{"formula": "tetragonal Ir1 Sc1 Si3", "sg": "I4mm", "xc": "SevenNet-0 (machine-learned potential)", "remark": "without LO-TO splitting", "highest optical phonon frequency at Γ [cm^-1]": 426}
{"formula": "rhombohedral C1 Ga4", "sg": "R-3m", "xc": "MACE-MPA-0 (machine-learned potential)", "elastic constant C44 [GPa]": 17.40, "polycrystalline Poisson's ratio ν (Hill average)": 0.319, "longitudinal sound speed in the polycrystalline material [km/s]": 3.523, "transverse elastic wave velocity in the polycrystal [km/s]": 1.815, "ΘD (elastic) [K]": 225.1}